With optB86b-vdW on r²SCAN geometries, we obtain for Au dissolved in N1 Ta1 (P-62m, #189) (element-rich limits at μi = μi(pure element) or where a vacancy formation energy reaches zero, other compounds neglected) (remark: the same calculation in r2SCAN missed its lab check; may not be converged with the cell's size; this route is in doubt) an activation energy for Ta-vacancy-mediated diffusion at equilibrium under Ta-rich conditions, referenced to the most stable site of 6.52 eV and an equilibrium activation energy Q for diffusion via Ta vacancies in the N-rich limit, measured from its lowest-energy site of 3.84 eV.